First-principles data

K2H(BH4) (space group Imm2); r2SCAN meta-GGA; calculated band-gap energy 4.28 eV
Zr₁₁VO₂₄ (space group Pmm2, orthorhombic); r2SCAN+U; calculated band-gap energy 1.41 eV